A (01-14)-oriented surface of trigonal AlRu3Cr2 (P-3m1, No. 164) was studied in PBEsol, where its E_surf equals 2.87 J m-2. Within r2SCAN+rVV10, a (101)-oriented surface of monoclinic VSCl (P2_1/m, No. 11) is found to have an E_surf of 0.29 J m-2.